Calculated properties

the reaction MoCp(CO)2(NO)(g) + 5/2 CH3OH(g) → Mo(s) + CpH(g) + 9/2 HCHO(g) + NO(g) by CCSD(T) with measured sublimation enthalpies -> enthalpy of reaction at 298 K 4.65 eV